CuInSn₄ (space group C2/c) was studied in r2SCAN, where its CIE 1976 lightness equals 92, its CIELAB a* equals 0.00, its yellowness (b*) equals 0.00 and its C* (CIELAB color) equals 0.00.
La₆Ru₂Zn (space group C2/m) was studied in r2SCAN, where its Vzz at the Ru nucleus equals 15.4 ×10²¹ V/m², its (Vxx − Vyy)/Vzz at the Ru site equals 0.15, its Ru quadrupolar coupling magnitude equals 171 MHz, its highest Ru NQR frequency equals 51.1 MHz, its Vzz at the Zn nucleus equals 1.52 ×10²¹ V/m² and its (Vxx − Vyy)/Vzz at the Zn site equals 0.68.
Within r2SCAN, Zn₆InGa₁₂ (space group R3̄m) is found to have an atomic volume of 18.0 Å³ per atom.
Ce₄Si₃S₁₂ (space group R3c) was studied in r2SCAN, where its formation energy relative to the convex hull equals 13 meV atom⁻¹, its cohesive energy equals 5.11 eV/atom and its ρ equals 3.97 g/cm3. Experimentally, it has a density of 4.028 g/cm³ (trigonal, X-ray density).
TiV₄Ru₅ (space group P4/mmm) was studied in r2SCAN, where its n(Ti 3d) per atom summed over filled states equals 2.8, its normalized first moment of the occupied Ti 3d projected density of states about EF equals -2.97 eV, its n(V 3d) per atom summed over filled states equals 3.8, its normalized first moment of the occupied V 3d projected density of states about EF equals -2.68 eV, its n(Ru 4d) per atom summed over filled states equals 7.3 and its normalized first moment of the occupied Ru 4d projected density of states about EF equals -3.49 eV.
Within r2SCAN, ZrCoGe3 (space group Pbcm) is found to have a mean net atomic charge of Zr from Bader analysis of 1.53 e, a mean net atomic charge of Co from Bader analysis of -0.28 e and a mean net atomic charge of Ge from Bader analysis of -0.42 e.
LaAg6Si2 (space group P4/mmm) was studied in r2SCAN, where its n(La 5d) per atom summed over filled states equals 2.3, its normalized first moment of the occupied La 5d projected density of states about EF equals -2.60 eV, its n(La 4f) per atom summed over filled states equals 0.2, its normalized first moment of the occupied La 4f projected density of states about EF equals -2.09 eV, its n(Ag 4d) per atom summed over filled states equals 9.8 and its normalized first moment of the occupied Ag 4d projected density of states about EF equals -4.99 eV.
Within r2SCAN, Nb2Pt3S8 (space group Pbam) is found to have a n(Pt 5d) per atom summed over filled states of 8.5, an occupied Pt 5d band center relative to the valence band maximum of -3.51 eV, a n(Nb 4d) per atom summed over filled states of 3.9, a n(S 3p) per atom summed over filled states of 4.4 and an occupied S 3p band center relative to the valence band maximum of -3.33 eV.
VNi6Rh (space group Amm2) was studied in r2SCAN, where its n(V 3d) per atom summed over filled states equals 3.9, its normalized first moment of the occupied V 3d projected density of states about EF equals -2.76 eV, its n(Ni 3d) per atom summed over filled states equals 8.8, its normalized first moment of the occupied Ni 3d projected density of states about EF equals -2.21 eV, its n(Rh 4d) per atom summed over filled states equals 8.3 and its normalized first moment of the occupied Rh 4d projected density of states about EF equals -3.58 eV.
Within r2SCAN+U, TbCu(SO4)(OH)3 (space group Pnma) is found to have an average spin moment per Cu atom including induced moments of 1 μB.
Pd3Cu2Au2 (space group C2/m) was studied in r2SCAN, where its elastic modulus c44 equals 71.4 GPa, its elastic modulus c55 equals 43.5 GPa, its elastic modulus c66 equals 61.7 GPa, its elastic modulus c15 equals -17.6 GPa, its elastic modulus c25 equals -7.5 GPa and its elastic modulus c35 equals 31.3 GPa.
SrScAl4 (space group F-43m) was studied in r2SCAN, where its bulk modulus B equals 69 GPa.
Cu₂InAlS₄ (space group I4̄2m) was studied in r2SCAN + SOC, where its spin-splitting energy ΔE (VB) equals 1 meV, its valence-band spin-splitting constant equals 0.10 eV Å, its spin splitting ΔCB equals 0.00 meV and its coefficient α of the linear-in-k spin splitting in the conduction band equals 0.07 eV Å.
Within r2SCAN, Y₃HfP₄ (space group Cmmm) is found to have a worst-axis resistivity scaling figure of merit ρ0 × λ of 24.5 ×10⁻¹⁶ Ω m².
LaPdCuGe₂ (space group I4̄m2) was studied in r2SCAN, where its unscreened intraband plasma energy equals 5.40 eV, its minimum unscreened plasma energy over polarizations equals 4.84 eV, its lowest plasmon energy equals 14.27 eV, its solar absorptivity of the opaque material equals 46 %, its luminous transmittance of a 10 nm thick film equals 35 % and its width of the photon-energy range with hyperbolic dispersion equals 0.00 eV.
Within r2SCAN, CaY₃S₄ (space group I4/mmm) is found to have a ħω_p of 5.33 eV, a vF,rms of 8.35 ×10⁵ m/s, a λ × ρ0 of 15.2 ×10⁻¹⁶ Ω m², a min. plasma freq. of 3.58 eV, a Drude plasma energy (maximum over directions) of 6.01 eV and an electrical resistivity times electron mean free path (ρ·λ) for transport along the best axis of 12.2 ×10⁻¹⁶ Ω m².
Within r2SCAN, BaCm₂O₄ (space group Pnma) is found to have a ΔHf of -3.32 eV/atom.
Within r2SCAN, Mn₃AlC (space group Pm3̄m) is found to have a Vzz at the Mn nucleus of -10.9 ×10²¹ V/m², a (Vxx − Vyy)/Vzz at the Mn site of 0.00, a Mn quadrupolar coupling magnitude of 87.1 MHz, a highest Mn NQR frequency of 26.1 MHz, a Vzz at the Al nucleus of 0.36 ×10²¹ V/m² and a (Vxx − Vyy)/Vzz at the Al site of 0.00.
AcBeThN₃ (space group P2₁/m) was studied in r2SCAN shifted to the HSE06 gap, where its calculated absorption onset relative to the band gap equals 0.72 eV, its threshold energy for direct absorption of 10 per micrometer equals 3.33 eV, its coefficient of direct absorption for 589 nm light equals 0.61 per μm and its ideal solar conversion efficiency of a 0.5 micron thick PV cell without phonon-assisted absorption equals 13.9 %.
Within r2SCAN+rVV10, WTeSe (space group C2/m) is found to have a n(W 5d) per atom summed over filled states of 5.0, a normalized first moment of the occupied W 5d projected density of states about EF of -3.29 eV, a n(Te 5s) per atom summed over filled states of 1.8, a normalized first moment of the occupied Te 5s projected density of states about EF of -11.63 eV, a n(Te 5p) per atom summed over filled states of 4.2 and a normalized first moment of the occupied Te 5p projected density of states about EF of -3.28 eV.
Mg₂Pd₉Au (space group P4/mmm) was studied in r2SCAN, where its absorptive part ε2 of the interband dielectric function averaged from 800 to 2500 nm equals 47.
BaAgAs (space group P6₃/mmc) was studied in r2SCAN+rVV10, where its mean net atomic charge of Ba from Bader analysis equals 1.34 e, its mean net atomic charge of Ag from Bader analysis equals -0.20 e and its mean net atomic charge of As from Bader analysis equals -1.13 e.
Within r2SCAN, WPd₉Cu₂ (space group P4/mmm) is found to have a mean net atomic charge of W from Bader analysis of 1.19 e, a mean net atomic charge of Pd from Bader analysis of -0.19 e and a mean net atomic charge of Cu from Bader analysis of 0.28 e.
SrThAs2 (space group R-3m) was studied in r2SCAN+rVV10, where its average volume of strontium atoms by Bader partitioning equals 19.8 Å3, its average volume of thorium atoms by Bader partitioning equals 23.3 Å3 and its average volume of arsenic atoms by Bader partitioning equals 37.0 Å3.
Within r2SCAN shifted to the HSE06 gap + SOC, BaUTiO6 (space group P21/c) is found to have a refractive index n (λ → ∞) of 1.99, an ion-clamped dielectric constant of 3.95, a n(589 nm) of 2.04, a Δn (long-wavelength limit) of 0.104, an optical birefringence at 589 nm of 0.088 and an Abbe number Vd of 24.
C20H14ClNO3 (space group P-1) was studied in r2SCAN+rVV10, where its ΔHf equals -0.17 eV/atom.
Within r2SCAN+rVV10, Sr₂SeAt₂ (space group P3̄m1) is found to have a mean net atomic charge of Sr from Bader analysis of 1.50 e, a mean net atomic charge of Se from Bader analysis of -1.53 e and a mean net atomic charge of At from Bader analysis of -0.74 e.
Within r2SCAN+rVV10, Cs2Rb2KCuSb2 (space group R-3m) is found to have a me* of 0.24 m₀.
Within r2SCAN, SrMgZnSi₂ (space group I4̄m2) is found to have a NN Si–Si separation of 2.41 angstrom, a shortest Mg–Si bond length of 2.64 angstrom, a shortest Zn–Si bond length of 2.64 angstrom and a shortest Sr–Si bond length of 3.33 angstrom.
Ag₅Al₇ (space group Pmm2) was studied in r2SCAN, where its width of the photon-energy range with hyperbolic dispersion equals 0.00 eV and its absorptive part ε2 of the interband dielectric function averaged from 800 to 2500 nm equals 86.
Within r2SCAN, Fr2RbAgF6 (space group Fm-3m) is found to have an atomic volume of 21.3 Å³ per atom.
Zr₂GaC (space group R3m) was studied in r2SCAN, where its Zr-4d N(EF) per eV per Zr atom equals 0.41, its Ga-4s N(EF) per eV per Ga atom equals 0.028, its Ga-4p N(EF) per eV per Ga atom equals 0.20 and its C-2p N(EF) per eV per C atom equals 0.041.